According to r2SCAN+U, Ca2CuPo4O10Cl2 (space group P-1) has a V/N of 17.4 Å³ per atom.
According to r²SCAN, SrMg2ZnF8 (space group Cmmm) has a V/N of 13.0 Å³ per atom.
At the r2SCAN+rVV10 level, Tl5PS4Br2 (space group Amm2) shows a V/N of 30.0 Å³ per atom.
At the r²SCAN level, NbVW4Mo2 (space group P-4m2) shows a V/N of 15.7 Å³ per atom.
At the r2SCAN+rVV10 level, Cs10AlO5 (space group Pnnm) shows a V/N of 49.8 Å³ per atom.
According to r²SCAN, Sc3Pt3Al2 (space group P63/mcm) has a V/N of 17.8 Å³ per atom.
At the r²SCAN level, Hf7P4 (space group C2/m) shows a V/N of 17.8 Å³ per atom.
At the r²SCAN level, NdAgPb (space group P63mc) shows a V/N of 26.3 Å³ per atom.
At the r²SCAN level, K2CuPdF6 (space group I4/mmm) shows a V/N of 14.3 Å³ per atom.
According to r²SCAN, FeRuAl2 (space group P4/mmm) has a V/N of 12.9 Å³ per atom.
According to r2SCAN+rVV10, Rb2Cr2UTe6 (space group C2/m) has a V/N of 34.8 Å³ per atom.
According to r²SCAN, Ag6F5 (space group C2/m) has a V/N of 14.4 Å³ per atom.
At the r2SCAN+U+rVV10 level, NaAgVBr6 (space group C2) shows a V/N of 27.8 Å³ per atom.
According to r²SCAN, Ca4IrGe (space group C2/c) has a V/N of 28.0 Å³ per atom.
At the r²SCAN level, CaZr4Ir5 (space group P4/mmm) shows a V/N of 18.5 Å³ per atom.
At the r²SCAN level, ScPuO3 (space group Pnma) shows a V/N of 12.9 Å³ per atom.